Computed values

compound	space group	case	method	remark	atomic spin population (Voronoi partitioning) [electrons]
4H-SiC	P63mc	W on Si's site, 4H polytype, charge +1, spin 1/2, on the quasi-cubic site of Si, about Cs symmetry, nucleus: Si with 4 C at 1.88 to 1.89 Å, 3.18 Å from the atom with the most spin	PBEsol on HSE06 geometries	-	0.024
diamond cubic silicon	-	nearest-neighbor Sb_Si–Zn_Si pair, charge 0, spin 1/2, about Cs symmetry, nucleus: Si with 3 Si at 2.33 to 2.36 Å and 1 Zn at 2.40 Å, with the most spin, mean of 2 alike	r²SCAN on HSE06 geometries	probably depends on the cell's size	0.133
alpha-quartz silicon dioxide	P3_221	nearest-neighbor C_O–C_O pair, charge +1, spin 1/2, about C1 symmetry, nucleus: Si with 3 O at 1.59 to 1.60 Å and 1 C at 1.88 Å, 3.08 Å from the atom with the most spin	r²SCAN on HSE06 geometries	this charge is never the stable one	0.042
monoclinic hafnia	-	Co_i, charge +2, spin 1/2, about Ci symmetry, nucleus: Hf with 7 O at 2.02 to 2.27 Å, 3.29 Å from the atom with the most spin, mean of 2 alike	PBEsol on HSE06 geometries	-	0.000